{"formula": "GaGe5", "sg": "P-6m2", "xc": "HSE06", "remark": "doubtful: it includes the strain energy of another functional's geometry", "formation energy [eV per atom]": 0.42}
{"formula": "orthorhombic CdSc2", "sg": "Cmcm", "xc": "r2SCAN", "formation energy [eV per atom]": -0.23}
{"formula": "Ru2RhAl3", "sg": "Cmmm", "xc": "r2SCAN", "electron-phonon coupling constant λ": 0.291, "electrons' mean free path at 300 K [nm]": 12.21}
{"formula": "monoclinic Sn2CdPbS4", "sg": "P2/m", "xc": "MACE-MPA-0 (machine-learned potential)", "shear modulus (Hill average) [GPa]": 20.16, "Young's modulus (Hill average) [GPa]": 54.08, "Poisson's ratio (Hill average)": 0.342, "longitudinal speed of sound in a polycrystal [km/s]": 3.795, "transverse speed of sound in a polycrystal [km/s]": 1.861, "elastic Debye temperature [K]": 214.4}